First-principles data

When BaCa2O3 in Immm, no. 71 is calculated with MACE-MPA-0 (machine-learned potential), the formation energy is -2.82 eV per atom. When Cs2CaCdBr6 in Fm-3m is calculated with mBEEF, the formation energy is -1.91 eV per atom. When Ba3Pb2SnS6 in C2, no. 5 is calculated with PET-MAD-S 1.6 (machine-learned potential), the formation energy is -1.53 eV per atom. We ran PBEsol on LaYBi2O4Se2 in Amm2 and found that its formation energy is -2.08 eV per atom. When CaMg2Cd2 in I4/mmm is calculated with LAK (remark: doubtful: it includes the strain energy of another functional's geometry), the formation energy is -0.11 eV per atom. We ran r²SCAN+rVV10 on Ag3Sb11 in Cm, no. 8 and found that its formation energy is 0.13 eV per atom. We ran r2SCAN on PdPt4Ag4 in I4/mmm, no. 139 and found that its formation energy is 0.00 eV per atom. When MoWO5 in I4mm, no. 107 is calculated with HSE06, the formation energy is -1.76 eV per atom. We ran SevenNet-0 (machine-learned potential) on ScPt2Ga4 in R-3m, no. 166 and found that its formation energy is -0.77 eV per atom. When SrCu2SiS3Se in P1, no. 1 is calculated with r2SCAN, the formation energy is -1.01 eV per atom. We ran PBEsol on Zr4CO3 in Pm-3m, no. 221 and found that its formation energy is -2.15 eV per atom. When PbSi4C5 in Imm2, no. 44 is calculated with HSE06, the formation energy is 0.14 eV per atom. We ran PBEsol on CdMg6S7 in R3m and found that its formation energy is -1.31 eV per atom. When Li2ScO2F in P-3m1, no. 164 is calculated with r2SCAN, the formation energy is -3.22 eV per atom. We ran r2SCAN on Ni2AuAl in P4/mmm, no. 123 and found that its formation energy is -0.36 eV per atom. When VTaC2 in P4mm, no. 99 is calculated with r2SCAN, the formation energy is -0.63 eV per atom. We ran SevenNet-0 (machine-learned potential) on sodium gallate in R-3m, no. 166 and found that its formation energy is -1.58 eV per atom. When Al3B2P4Sb in R3m, no. 160 is calculated with LDA (remark: doubtful: it includes the strain energy of another functional's geometry), the formation energy is -0.07 eV per atom. We ran mBEEF on In3GaP2As2 in P3m1 and found that its formation energy is -0.32 eV per atom. When ZrAgAl in P-6m2, no. 187 is calculated with r²SCAN-L, the formation energy is -0.28 eV per atom. When Na5LiTePo2 in Imm2, no. 44 is calculated with optB86b-vdW (remark: doubtful: it includes the strain energy of another functional's geometry), the formation energy is -0.85 eV per atom. When OsRuFe2P8 in C2/m is calculated with SevenNet-0 (machine-learned potential), the formation energy is -0.55 eV per atom. When Ta2RhRu in P4/mmm, no. 123 is calculated with LDA, the formation energy is -0.35 eV per atom. When TlInCl4Br2 in P1, no. 1 is calculated with LDA (remark: doubtful: it includes the strain energy of another functional's geometry), the formation energy is -1.05 eV per atom. We ran PBEsol on Zr2WIn in P4/mmm, no. 123 and found that its formation energy is -0.17 eV per atom. When CaAg2SiSe3S in P1, no. 1 is calculated with r2SCAN, the formation energy is -0.85 eV per atom. We ran BEEF-vdW on Ag2Zn2AlGaSe6 in P1 and found that its formation energy is -0.58 eV per atom. When MnRhPtIn in F-43m, no. 216 is calculated with PBEsol, the formation energy is -0.31 eV per atom. When Ti4CO in P2/m is calculated with r2SCAN, the formation energy is -1.39 eV per atom. We ran RPA@r²SCAN on Ti2Te in P63/mmc, no. 194 and found that its formation energy is -0.36 eV per atom. We ran optB86b-vdW on Au4S4IBr3 in P1 (remark: doubtful: it includes the strain energy of another functional's geometry) and found that its formation energy is -0.24 eV per atom. We ran PBEsol on Hf3NbC4 in Pm-3m, no. 221 and found that its formation energy is -0.93 eV per atom.